Formula  System  Method  Mean distance between bonded titanium and nitrogen atoms [Å]  Intermolecular d_min(H···H) [Å]  min. intermol. C-H dist. [Å]  Intermolecular d_min(C···C) [Å]
solid Ti(C15H39N4Si3)(NHtBu) (C15H39N4Si3 has SMILES C[Si](C)(C)[N-]CCN(CC[N-][Si](C)(C)C)CC[N-][Si](C)(C)C)  molecular crystal, space group Cc, 2 formula units per primitive cell, hypothetical packing copied from the Zr analogue, an ordered model of a disordered crystal  rev-vdW-DF2  2.078  2.08  2.79  3.56